Computed values

Crystal & System & Method & Remark & Energy relative to AbbA BcA stacking [meV per unit cell] & Interlayer spacing between the facing atomic planes [Å] \\
\hline
bilayer of HfSSe (S-Hf-Se from the bottom) on GaSe midway between AbbA BcA and AbbA CaB stacking & registry given bottom first, anions in caps, strained to a shared lattice constant a & rev-vdW-DF2 & not checked against measurements; sensitive to the choice of valence shells & 19.10 & 3.235 \\